DFT results

## h-BN, shear strain of +3.38% between the [11-20] and [1-100] directions
GFN1-xTB (tight binding) results
remark: doubtful
hole effective mass (harmonic mean over directions): 1.256 m_e

## trigonal Nb2W (#164), +1% equibiaxial strain in (0001)
r2SCAN results
density of states N(E) averaged over approximately E_F ± 0.2 eV: 0.883 states/eV per atom
strain-induced change in total energy: 1.444 meV atom⁻¹
⟨σ_∥⟩ (tension positive): 1.555 GPa

## Zr2TaCo2Si3 (Cmc21), +0.8% biaxial strain in the (001) plane
PET-OMat-S (machine-learned potential) results
volume per atom: 15.1 A^3/atom

## Cu2S4W, atomically thin sheet, in-plane strain: +2%, biaxial
PET-OMat-S (machine-learned potential) results
strain-induced change in total energy: 5.985 meV atom⁻¹
average in-plane stress (tensile positive): 1.079 N/m

## rhombohedral AlO6Y3 (#146), ε = -3.6% along [11-20], all other strain components zero
HSE06@PBE results
calculated E_g^dir: 6.797 eV

## trigonal Cd3H4O5 (#164)
rev-vdW-DF2 results
G_VRH: 19.05 GPa
VRH-averaged elastic modulus E: 50.89 GPa
elastic constant C11: 110.0 GPa
elastic constant C12: 57.96 GPa
elastic constant C13: 22.63 GPa

## triclinic H6Li2O10SSe (#1), +1.6% equibiaxial strain in (010)
PBEsol results
longest Se–X distance (X = first-shell neighbor): 1.734 Å
out-of-plane strain normal to (010): -0.701 %

## alpha-Li3N, uniaxial strain ∥ [0001]: +1%
r2SCAN results
strain-induced change in total energy: 0.425 meV atom⁻¹
uniaxial normal stress (compression negative): 1.453 GPa

## trigonal CrMoN3W (#156)
PBEsol results
volume per atom: 9.4 A^3/atom

## Mo2VReS8 (Pmm2), -1.2% biaxial strain in the (010) plane
r2SCAN+D3(BJ) results
density of states N(E) averaged over approximately E_F ± 0.4 eV: 0.395 states/eV per atom
strain-induced change in total energy: 3.879 meV atom⁻¹
⟨σ_∥⟩ (tension positive): -2.909 GPa

## trigonal AlAsIn2Sb2 (#156)
r2SCAN results
remark: without LO-TO splitting
maximum zone-center phonon frequency (no LO-TO splitting): 318 cm⁻¹

## CsMgF3 (Pm-3m)
PBEsol results
calculated E_g^dir: 6.872 eV

## orthorhombic GaS2SbTe (#44)
PBEsol results
remark: without LO-TO splitting
maximum zone-center phonon frequency (no LO-TO splitting): 330 cm⁻¹

## orthorhombic GeSi3 (#26)
PET-MAD-S 1.6 (machine-learned potential) results
volume per atom: 20.8 A^3/atom

## monoclinic Ga2InN4Y (#10)
GW (G₀W₀@PBE) results
calculated E_g^dir: 0.643 eV

## trigonal Ag2Mn2Na3O6 (#162)
r2SCAN results
highest spin moment of any atom: 3.480 μ_B